Simulation summary

formula & space group & case & functional & remark & result \\
\hline
ZnO (wurtzite), Ca content 41.7% of cation sites & - & σ = 0, Zn$_{28}$Ca$_{20}$O$_{48}$ SQS (one configuration), homogeneous P reversal, wurtzite → h-BN-like → inverted wurtzite & r²SCAN & the same calculation in r2SCAN+rVV10 missed its lab check; real films switch at far lower fields & intrinsic coercive field from the path's steepest slope (forward) 5.5 MV/cm; intrinsic coercive field from the path's steepest slope (backward) 7.9 MV/cm \\
Pca2₁ ZrO$_2$ with 6.25% La on cation sites, compensated by vacancies on 1.56% of O sites & - & on a (111) polar-phase template at +3% epitaxial strain, in its own energetically favored orientation, one Zr$_{30}$La$_2$O$_{63}$ quasirandom configuration & r²SCAN+rVV10 & - & effective coordination number of La 7.0; mean bond length of La 2.441 Å; effective coordination number of Zr 6.3; mean bond length of Zr 2.149 Å; effective coordination number of O 3.2; mean bond length of O 2.156 Å \\
SiH$_3$Cl* on Si-terminated C54-TiSi$_2$(111) with 3.7 preadsorbed N(CH$_3$)$_2$* per nm² & - & 1.36 nm² of surface per periodic cell & rev-vdW-DF2 & this method missed its lab check on clean surfaces; an adsorbed state may be short-lived; it may split as it lands & adsorption energy (negative if bound) -0.30 eV \\
α-cristobalite SiO$_2$(101) with a surface NH$_2$ density of 4.9 nm⁻² & - & etch step (*O)3Si(NH2) + H2O(g) → (*O)3Si(OH) + NH3(g) (H2O replacing NH2), computational cell spanning 1.63 nm² in the surface plane & r²SCAN+rVV10 & not checked against measurements; a better way to the gas may need less; the surface is metastable, as it has a lower form & desorption energy of the gaseous product 0.29 eV \\
short-circuited TiN(111)/HfO$_2$(001)/TiN(111) capacitor with a polar Pca2_1 film and Ti-terminated electrodes & - & 8 cation planes thick, rock-salt TiN strained to fit the film, abrupt single-domain model, polarization counted from cubic fluorite, with 1/2 O added for each outermost cation at its top interface & r²SCAN+rVV10 & not checked against measurements & difference between the polarities in the two interfaces' mean electron barrier (polarized up minus down) -0.18 eV; energy difference between the polarities (polarized up minus down) 0.06 J/m²; voltage on the top electrode that makes both polarities equally stable (to first order) -0.06 V \\
hydroxylated α-Al2O3(0001), with 15.3 bridging OH per nm² & - & Hf atom (in a molecule with no bond to the surface; bonded to 4 N) of intact adsorbed Hf(NEtMe)4, coverage 0.73 per nm² & PBEsol ΔSCF on r²SCAN+rVV10 geometries & its lab check passed, but had no case like this; its calibration, in a metal, may not carry over; less sure for a transition metal in a compound & core-level Hf 4f7/2 binding energy (from the vacuum level of the adsorbate-free surface, calibrated to one measured line) 19.53 eV \\
AlN(10-10), with one NH2 on each top Al and one H on each top N & - & band of the bend of NH bonded to three Al (the highest in wavenumber of 4 such; one mode per cell) at the reacting site before the step N-H* + N-Hf(NH2)3* → (N)2Hf(NH2)2* + NH3 (earlier: HfCl4 binds at N-H and loses Cl as HCl, then NH3 replaces the grafted group's Cl with NH2, releasing HCl (three times)), 0.9 nm² cell & rev-vdW-DF2 & not checked against measurements & infrared intensity (per cell, field normal to the surface) 0.0 km/mol \\
initially clean Si(100)-p(2×2) with buckled dimers after adsorption of 5.1 I atoms per nm² & - & simulation cell with a 1.18 nm² cross-section parallel to the surface & r²SCAN+rVV10 & - & number of broken back bonds in the cell 0 \\
diamond-cubic Ge & Fd-3m & Cd on Ge's site, at the measured lattice, charge 0, spin 1, about C3v symmetry, nucleus: Ge with 3 Ge at 2.43 Å and 1 Cd at 2.51 Å, 4.17 Å from the atom with the most spin & DD-PBE0 on HSE06 geometries & probably depends on the cell's size; sensitive to the k-mesh; rough, as it's sensitive to the k-mesh; the isotropic part lacks core polarization & isotropic ⁷³Ge hyperfine coupling a 2.66 MHz; axial ⁷³Ge hyperfine coupling b (A∥ = a + 2b) 0.18 MHz \\
a-GaZnO (Ga:Zn = 1:2) & - & Ga atom (bonded to 4 O; 3.06 Å from the defect) at an O vacancy (charge +2; the missing O was bonded to 3 Zn; nearest metals Zn at 1.8 Å, Zn at 1.9 Å, Ga at 3.0 Å, Ga at 3.1 Å and Ga at 3.2 Å) & r²SCAN & such values missed their lab check; a learned potential made the glass; includes a lasting rearrangement of the glass & quadrupole coupling C_Q of ⁷¹Ga 11.4 MHz; field-gradient asymmetry η 0.67 \\
2H-WS$_2$ & P6$_3$/mmc, No. 194 & interstitial hydrogen complexed with a tungsten monovacancy (H$_{\mathrm{i}}$–V$_{\mathrm{W}}$), 2H polytype, at the measured lattice, charge -2, Cs symmetry, local vibrational mode: the highest of 3, mainly a stretch of S-H & r²SCAN & - & harmonic wavenumber 2564 cm-1; harmonic wavenumber (D in place of the defect's H) 1840 cm-1; harmonic wavenumber (³⁴S in place of ³²S at an S 1.35 Å from the defect's H) 2562 cm-1 \\
amorphous phase of In-Ga-Zn-O with 3:2:1 cation stoichiometry & - & O atom (neighbours Ga at 1.92 Å (which has 4 O), Ga at 1.96 Å (4 O), Ga at 1.97 Å (4 O), In at 2.45 Å (6 O); 2.22 Å from the defect) at an O vacancy (charge +2; the missing O was bonded to 1 In and 2 Ga; nearest metals Ga at 1.9 Å, Ga at 2.1 Å, In at 2.1 Å, In at 3.3 Å and Ga at 3.5 Å) & LAK with a full core hole on r²SCAN geometries & such values missed their lab check; a learned potential made the glass; includes a lasting rearrangement of the glass & shift of the onset of the O K-edge absorption (relative to the same atom without the defect) 0.43 eV; shift of the centroid of the O K-edge absorption (relative to the same atom without the defect) 0.00 eV \\
Si monovacancy near the interface between Al$_2$O$_3$ and Si(001) & - & 3.0 Å into the Si from interface 2, the lower (001) face of Si against Al2O3, at a site bonded to 4 Si, Fermi level at the VBM of Si, against Si & HISS & one site in one model; includes a wider rearrangement of the stack; not checked against measurements & formation energy (charge -2) 6.80 eV \\
amorphous Ga-Zn oxide (Ga:Zn = 2:1) & - & O atom (bonded to 1 Ga and 2 Zn; 2.50 Å from the defect) at interstitial H (charge -1; as H on metal; nearest metals Ga at 1.7 Å, Zn at 1.8 Å, Ga at 2.2 Å, Zn at 3.0 Å and Ga at 3.1 Å) & r²SCAN & such values missed their lab check; a learned potential made the glass; usually not the lowest form at this charge; the sign means little, as η is near 1 & quadrupole coupling C_Q of ¹⁷O 4.90 MHz; field-gradient asymmetry η 0.99 \\
Si dangling bond bonded to two O atoms and one Si atom near the interface between SiO$_2$ and Si(001) in model 2 & - & 0.9 Å into the amorphous SiO2 from interface 1, total charge 0, reaction: Si-F + H2O → Si-OH + HF & r²SCAN+rVV10 + transition-state theory with a kT/h prefactor & one path at one site in one model; not checked against measurements & log10 of the zero-point-corrected forward rate per second (at 125 °C) -3.1; log10 of the zero-point-corrected forward rate per second (at 400 °C) 3.7 \\
amorphous InGaZnO4 of low density (5.24 g/cm³) & - & In atom (with a share of the trapped electrons; neighbours O at 2.06, 2.14 and 2.17 Å; nearest metal In at 2.84 Å; 1.57 Å from the defect) at an O vacancy with one H 4.2 Å away (charge -1; as H on metal; the missing O was bonded to 2 In and 1 Zn; the metals nearest to the vacant site are In at 1.6 Å, In at 1.8 Å, Zn at 2.2 Å, Zn at 2.6 Å and In at 3.4 Å) & HSE06 ΔSCF on r²SCAN geometries & not checked against measurements; a learned potential made the glass; metals trap two of the electrons, and in HSE06 such forms are almost never as stable as charge +1; without the cell's charged background, about 0.2 eV higher per unit of positive charge & core-level In 3d binding-energy shift (relative to its element's mean in the defect-free film) -0.50 eV \\
HCl* → Cl* + H* on Si-terminated TaSi$_2$(10-12) with 5.2 Cl/nm² preadsorbed & - & 1.53 nm² of surface per periodic cell & optB88-vdW//rev-vdW-DF2 & not checked against measurements & reaction energy (each species adsorbed separately) -1.24 eV \\
the reaction PtF3* → PtF2* + F* on Pt(111) & - & - & RPBE//rev-vdW-DF2 & - & activation barrier from the adsorbed reactant 1.13 eV \\
bare RuAl(110) & - & ordered monolayer of the alkyne C14H26 (R-C≡CH → RCC* + ½ H2, R = dodecyl), 3.99 molecules per nm², 1 per cell & r²SCAN+rVV10 on rev-vdW-DF2 geometries & not checked against measurements; r2SCAN+rVV10's magnetism here may be an artefact & reaction energy per molecule (from the uncoated surface and the gas, negative if favourable) -3.42 eV; work function of the uncoated surface 4.81 eV \\
zincblende ZnO with 2.08% Sn and 2.08% charge-compensating vacancies on the cation sublattice & - & zero pressure, one Zn$_{46}$SnO$_{48}$ SQS & r²SCAN+rVV10 & - & mean Bader charge of Zn 1.28 e; mean Bader charge of Sn 2.36 e; mean Bader charge of O -1.28 e \\
a-GeS$_2$ & - & reaction Ge-S + NH3 → Ge-NH2 + H-S of one molecule with one Ge-S bond, site selected as typical, Ge–S distance 2.23 Å, first shell of 4 S for the attacked Ge and 2 Ge for the leaving S, Ge–S–Ge = 109° & rev-vdW-DF2 on r²SCAN+rVV10 geometries & not checked against measurements; a learned potential made the glass & energy of the molecule beside the bond before it reacts (relative to the free gas and the empty glass) 0.13 eV \\
restructured a-Si$_3$N$_4$ bearing F and NH, with 5.2 HF nm⁻² adsorbed & - & removal of one surface atom as NH3(g), simulation cell with a 1.16 nm² cross-section parallel to the surface & HSE06//r²SCAN+rVV10 & not checked against measurements; a rebuilt layer, which a real surface needn't reach; an upper bound; one patch of a glass that a learned potential made & removal energy (at the easiest site found, with any ligands taken from the surface) 0.95 eV \\
a-InGaO (In:Ga = 3:1) & - & O atom (bonded to 3 In; to 4 In without the defect; 2.94 Å from the defect) at an O vacancy holding one H (charge +1; as H on metal; the missing O was bonded to 4 In; nearest metals In at 2.2 Å, In at 2.3 Å, In at 2.3 Å, In at 2.4 Å and In at 3.6 Å) & LAK on r²SCAN geometries & such values missed their lab check; a learned potential made the glass & quadrupole coupling C_Q of ¹⁷O 4.31 MHz \\
hydrogen interstitial (H_i) in a-In-Al-Zn-O with In:Al:Zn = 3:1:2 & - & sample size 18 (sites that can act as electron traps), Fermi level at E$_C$ & HISS & a learned potential made the glass; not checked against measurements & share of sites whose stable charge is +1 83 %; share of sites whose stable charge is -1 17 % \\
BPSG oxide with atomic ratios B/Si = 3/14 and P/Si = 2/14 (simulation cell Si$_{28}$B$_6$P$_4$O$_{75}$) & - & reaction P-O + CH3OH → P-OCH3 + H-O of one molecule with one P-O bond, one typical site, d(P–O) = 1.59 Å, ∠P–O–Si = 129°, attacked P coordination 4 O, leaving O coordination 1 P + 1 Si & r²SCAN+rVV10 & this method missed its lab check on reaction energies; the glass is a bond-switching model & reaction energy (from the free gas and the empty glass, negative if favourable) -0.04 eV \\
alpha-MoTe$_2$ & - & interstitial gold (Au$_{\mathrm{i}}$) & HSE & a lower state may be missing; a further charge may be stable; this method missed its lab check & highest stable charge 1 e; lowest stable charge -1 e \\
CuAl$_2$ & I4/mcm, No. 140 & iridium diffusing by the vacancy mechanism, from substitutional Ir on the Al sublattice plus an Al vacancy, the most stable pair having Ir on an Cu site & RPBE on r²SCAN geometries & not checked against measurements; a lower, disordered structure isn't counted; activation energies built on it missed their lab check & migration barrier (in all three dimensions) 1.11 eV; top of the highest hop in which the guest moves (above the lowest guest-vacancy pair) 1.11 eV \\
Si$_2$Cl$_6$ adsorbate on the Si termination of Mo$_3$Si(110) with an existing PF$_3$ adlayer (3.0 PF$_3$ nm⁻²) & - & 1.35 nm² of surface per periodic cell & r²SCAN+rVV10//rev-vdW-DF2 & the same calculation in rev-vdW-DF2 missed its lab check on clean surfaces; it binds differently on the clean surface & change in adsorption energy from the clean surface (positive if weaker) 0.04 eV \\
interstitial H in amorphous In-Hf-Zn oxide (In:Hf:Zn = 3:1:2) & - & mean over sites & HISS + transition-state theory with r²SCAN prefactors & a learned potential made the glass; not checked against measurements; in r2SCAN it would probably ionise first at some sites & log10 of the lowest-barrier hop's rate per second (charge -1, from H on metal to a hydroxyl, at 100 °C) -2.7; log10 of the lowest-barrier hop's rate per second (charge -1, from H on metal to a hydroxyl, at 250 °C) 1.8; log10 of the lowest-barrier hop's rate per second (charge -1, from H on metal to a hydroxyl, at 400 °C) 4.3 \\
free-standing rs-ZnO(110) (bulk space group Fm-3m, thickness of 10 cation layers) & - & 2×2 supercell, 3 HF adsorbed on each surface per 51 Å² cell & r²SCAN on r²SCAN+rVV10 geometries & not checked against measurements & surface energy (mean of both faces, relative to the crystal and free HF at 0 K) -0.48 J/m²; energy relative to the bulk wurtzite (P63mc) phase and free HF at 0 K 126.1 meV per cation; energy of the crystal that it was cut from relative to the bulk wurtzite (P63mc) phase 203.3 meV per cation; energy change from the bare film (per HF taken up, negative if favorable) -2.392 eV \\
a-InZnO (In:Zn = 1:5) & - & In atom (neighbours O at 1.98, 2.05, 2.13 and 2.14 Å; nearest metal Zn at 3.18 Å), defect-free, melt-quenched sample 5 & r²SCAN & not checked against measurements; a learned potential made the glass & initial-state In 1s binding-energy shift (relative to its element's mean in the defect-free film) 0.24 eV \\
α-Ga$_2$O$_3$ (R-3c) containing 1.3×10²¹ cm⁻³ substitutional Ta on Ga sites (3.12% site fraction) & - & periodic charge-neutral dopants, lattice of the undoped crystal from r2SCAN, site point group 1, no spin-orbit coupling & TASK on r²SCAN geometries & the same calculation in HSE06 missed its lab check; another form is close in energy, and other methods may prefer it; dopant states pin the Fermi level, so the carrier count is an estimate & calculated change in the band gap on doping (between the host-like band edges) 0.092 eV \\